Computed values

We ran PBEsol on neutral interstitial Ga in orthorhombic ordered GaAs0.125Sb0.875 [Amm2] (32-atom supercell, referenced to the pure elements) (remark: doubtful) and found that its formation energy is 1.42 eV.

We ran PET-OMAD-S (machine-learned potential) on a neutral missing Ti atom (site 2 of 2) in hexagonal Ti4C2AsSe [P-6m2] (32-atom supercell, referenced to the pure elements) and found that its formation energy is 5.06 eV.